Calculated properties

DFT-r2SCAN run on Re substituted at the Cu position in non-crystalline Cu50Ta50, mean over sites (remark: a learned potential made the glass) finished: QTAIM charge of Re = -0.99 e, atomic volume of Re from Bader analysis = 18.2 Å³, atomic magnetic moment of Re = 0 Bohr magnetons, distance between Re and the closest atom = 2.53 Å
DFT-r2SCAN run on Re atom inserted into amorphous Ti42Si8N50, relaxed from the largest voids, mean over sites (remark: a learned potential made the glass) finished: Re Bader charge in the transition state for the lowest-barrier migration hop = 0.27 e, volume of the Bader basin of Re at the easiest hop's saddle = 18.7 Å³, on-site magnetic moment of rhenium at the saddle point of the lowest-activation-energy hop = 0 Bohr magnetons, distance between Re and the closest neighboring atom at the saddle point of the lowest-barrier jump = 2.00 Å
DFT-r2SCAN run on TaN (#187), interstitial Re atom finished: q_Bader(Re) = -0.24 e, Re magnetic moment = 0 Bohr magnetons, Ω_rel = 26.1 Å³, closest Re-N contact = 1.84 Å, closest Re-Ta contact = 2.36 Å